DFT results

When orthorhombic Na2HgBr3Cl (Amm2) is calculated with DFT-PBEsol, the G_VRH is 7.97 GPa, the E_Hill is 20.28 GPa, the maximum phonon frequency at Γ (simulation cell) is 197.7 cm^-1, the formation energy referenced to the Cmmm phases of Na2HgBr4 and Na2HgCl4 is 5.099 meV per atom, the polycrystalline Poisson's ratio ν (Hill average) is 0.272 and the longitudinal acoustic velocity (polycrystalline average) is 2.418 km/s.

We ran DFT-PBEsol on Ga3Bi3Te4Se2 (P-1) and found that its transverse sound velocity v_t of the polycrystalline aggregate is 1.924 km/s and its Debye temperature from elastic wave velocities is 208.5 K.

When CsRb2SbF6 (R3) is calculated with CAM-B3LYP, the calculated band gap is 8.65 eV.

When MgHg5Se4Te2 (P3m1) (on the lattice of MgCd5Se4Te2) is calculated with SCAN0, the calculated band gap is 0.58 eV.

We ran DFT-r2SCAN on tetragonal Cd2HgZnSe4 (P-4m2) and found that its ΔE_f is -0.64 eV/atom.

We ran DFT-r2SCAN on cubic hafnium monosilicide (Fm-3m) and found that its bulk modulus B_0 is 125 GPa.

When trigonal Ga2AlN2Sb (P3m1) is calculated with DFT-PBEsol (remark: without LO-TO splitting), the maximum zone-center phonon frequency (no LO-TO splitting) is 719 cm^-1.

When cubic Mg2LuAg (F-43m) is calculated with PET-OMAD-S (machine-learned potential), the atomic volume is 21.0 Å3/atom.

When monoclinic V4TiO8 (C2/m) is calculated with DFT-HSE06 (remark: not the ground state), the calculated band gap is 1.95 eV.

We ran DD-r2SCANH on tetragonal AgCd2InS4 (I-42m) (biaxial ε_∥ = -3%, (001) plane) and found that its calculated lowest direct band-gap energy E_dir is 2.131 eV.

We ran DFT-r2SCAN on hexagonal TiCoSi (P-62m) (remark: without LO-TO splitting) and found that its maximum zone-center phonon frequency (no LO-TO splitting) is 456 cm^-1.

When cubic Ca3PBr3 (Pm-3m) (under uniaxial strain of -1.5% in the [001] direction) is calculated with PET-OMat-S (machine-learned potential), the strain energy E_s is 1.775 meV per atom and the axial stress under uniaxial loading (tensile positive) is -1.325 GPa.

We ran BLYP+SOC on L12 TiCo3 (Pm-3m) (+2.4% biaxial strain in the (110) plane, other dimensions held) and found that its density of states within about 0.2 eV of the Fermi energy is 1.180 states/eV per atom, its largest single-site spin moment (m_max) is 1.102 μB and its maximum absolute local orbital moment is 0.062 μB.

When monoclinic CsK2Na2H5 (C2/m) is calculated with DFT-HSE06, the ΔE_f is -0.16 eV/atom.

When tetragonal Cd2SnSiN4 (I-4) is calculated with DFT-r2SCAN (remark: doubtful), the mean electronic dielectric constant ε_∞ is 6.304 and the directionally averaged long-wavelength refractive index is 2.511.

We ran DFT-HSE06 on monoclinic InAl4Sb2P3 (Cm) and found that its bulk modulus B_0 is 70 GPa.